Within HSE06, CaV2O6·4H2O (space group P-1) is found to have a calculated bandgap of 4.6 eV.
Within r2SCAN, Ge2ON2 (space group Imm2) is found to have a size of the O NMR quadrupolar coupling C_Q of 7.45 MHz, an O NQR frequency ν_NQR (highest line) of 2.15 MHz, an electric field gradient V_zz at N of -7.95 ×10²¹ V/m², a N quadrupolar asymmetry parameter η_Q of 0.08, a size of the N NMR quadrupolar coupling C_Q of 3.93 MHz and a N NQR frequency ν_NQR (highest line) of 3.02 MHz.
KPtPaTe3 (space group Cmcm) was studied in r2SCAN+rVV10, where its density of states effective mass for electrons equals 20 m_e, its effective density of states in the conduction band at 300 K equals 2.2e+21 per cm³, its E_CB2 − E_CB1 equals 0.00 eV, its hole mass equals 1.2 m_e, its hole DOS mass m_dh equals 3.1 m_e and its N_v at 300 K equals 1.4e+20 per cm³.
YSc4Mg5 (space group P4/mmm) was studied in r2SCAN, where its 4d-projected electron count per Y site in the occupied bands equals 2.5, its barycentre of the filled part of the Y 4d band referenced to the Fermi energy equals -1.11 eV, its 3d-projected electron count per Sc site in the occupied bands equals 2.1 and its barycentre of the filled part of the Sc 3d band referenced to the Fermi energy equals -0.88 eV.
Within r2SCAN+U, Bi2Fe2O7 (space group Fd-3m) is found to have a Bi 6s partial density of states at the Fermi level per eV per Bi atom of 0.25, a Bi 6p partial density of states at the Fermi level per eV per Bi atom of 0.014, a Fe 3d partial density of states at the Fermi level per eV per Fe atom of 0.17 and an O 2p partial density of states at the Fermi level per eV per O atom of 0.40.
PaS3 (space group P21/m) was studied in r2SCAN+rVV10, where its in-plane electron effective mass equals 3.8 m_e, its density of states effective mass for electrons equals 11 m_e, its effective density of states in the conduction band at 300 K equals 8.6e+20 per cm³, its E_CB2 − E_CB1 equals 0.00 eV, its hole mass equals 1.9 m_e and its hole mass m_h along the layers equals 1.8 m_e.
Within r2SCAN, ScTiGe (space group P4/nmm) is found to have a Sc 3d partial density of states at the Fermi level per eV per Sc atom of 1.10, a Ti 3d partial density of states at the Fermi level per eV per Ti atom of 0.59, a Ge 4s partial density of states at the Fermi level per eV per Ge atom of 0.003 and a Ge 4p partial density of states at the Fermi level per eV per Ge atom of 0.080.
Pd3AgAu (space group C2/m) was studied in r2SCAN, where its plasma frequency ω_p equals 4.13 eV, its r.m.s. Fermi speed equals 3.29 ×10⁵ m/s, its ρλ equals 12.2 ×10⁻¹⁶ Ω m², its lowest Drude plasma frequency equals 3.84 eV, its maximum Drude plasma frequency equals 4.32 eV and its ρ_0λ along the best axis equals 11.2 ×10⁻¹⁶ Ω m².